Simulation summary

A Hᵢ center in β-Si₃N₄ [P6₃/m] (charge 0, spin 1/2, about C3h symmetry, nucleus: Si with 4 N at 1.73 to 1.74 Å, 2.68 Å from the atom with the most spin, mean of 3 alike) was studied in HSE06 hybrid DFT (remark: this charge is never the stable one; the isotropic part lacks core polarization), where its isotropic part of the ²⁹Si hyperfine tensor equals -2.45 MHz and its anisotropic part b of the silicon-29 hyperfine interaction (where A∥ = a + 2b) equals -0.49 MHz.
A V_N center in N2 O1 Si2 [Cmc2₁] (charge 0, spin 1/2, about C1 symmetry, nucleus: Si with 1 O at 1.62 Å and 2 N at 1.72 to 1.74 Å, with the most spin) was studied in HSE06 hybrid DFT (remark: a lower, rearranged state exists; the state is in doubt; the isotropic part lacks core polarization), where its isotropic part of the ²⁹Si hyperfine tensor equals -674 MHz and its anisotropic part b of the silicon-29 hyperfine interaction (where A∥ = a + 2b) equals -44.5 MHz.
Within r2SCAN on HSE06 geometries, the N_O–Cuᵢ center in low quartz (SiO₂) (charge +2, spin 1, about C1 symmetry, nucleus: Si with 3 O at 1.57 to 1.64 Å and 1 N at 1.77 Å, 1.77 Å from the atom with the most spin, mean of 2 alike) (remark: the isotropic part lacks core polarization) is found to have an isotropic part of the ²⁹Si hyperfine tensor of 17.4 MHz and an anisotropic part b of the silicon-29 hyperfine interaction (where A∥ = a + 2b) of -0.40 MHz.
The B_Si–Ga_Si center in Si (charge -1, spin 1/2, about C3v symmetry, nucleus: Si with 4 Si at 2.36 to 2.37 Å, 5.77 Å from the atom with the most spin, mean of 3 alike) was studied in PBEsol on HSE06 geometries (remark: probably depends on the cell's size; the isotropic part lacks core polarization), where its isotropic part of the ²⁹Si hyperfine tensor equals -2.50 MHz and its anisotropic part b of the silicon-29 hyperfine interaction (where A∥ = a + 2b) equals -1.22 MHz.
Within PBEsol on HSE06 geometries, O on C's site next to interstitial O in 4H-SiC [P63mc] (4H polytype, charge +1, spin 1/2, on the hexagonal site of C, about Cs symmetry, nucleus: Si with 3 C at 1.87 to 1.89 Å, with the most spin) (remark: this charge is never the stable one; the isotropic part lacks core polarization) is found to have an isotropic part of the ²⁹Si hyperfine tensor of -371 MHz and an anisotropic part b of the silicon-29 hyperfine interaction (where A∥ = a + 2b) of -51.3 MHz.
Within PBEsol on HSE06 geometries, a Cᵢ center in zincblende SiGe (an ordered alloy, charge +1, spin 1/2, about C2v symmetry, nucleus: Si with 4 Ge at 2.38 to 2.40 Å, 5.39 Å from the atom with the most spin, mean of 4 alike) (remark: sensitive to the k-mesh; rough, as it's sensitive to the k-mesh; the isotropic part lacks core polarization) is found to have an isotropic part of the ²⁹Si hyperfine tensor of -4.49 MHz and an anisotropic part b of the silicon-29 hyperfine interaction (where A∥ = a + 2b) of -1.19 MHz.